First-principles data

With r2SCAN+rVV10, we obtain for Ru-terminated RuSi(111) with a Nb(110) overlayer (remark: this method failed its lab check) a work of interfacial separation per unit area of 4.36 J/m2, a metal–substrate work of adhesion W_a (not exceeding 2σ_metal) of 4.36 J/m2 and a contact angle of 41 °.
With r²SCAN, we obtain for crystalline Mo3Ir/a-HfO2, with 4.5 interfacial O atoms per nm² (remark: a learned potential made the glass; this method failed its lab check) an effective metal work function of 4.446 eV.